Simulation summary

Within RPBE on r²SCAN geometries, Si migration by the vacancy mechanism in Al3Sc (Pm-3m) (on Al's site, paired with a vacancy of Al) (remark: not checked against measurements; activation energies built on it missed their lab check) is found to have a migration barrier (in all three dimensions) of 1.02 eV and a top of the highest hop in which the guest moves (above the lowest guest-vacancy pair) of 0.93 eV.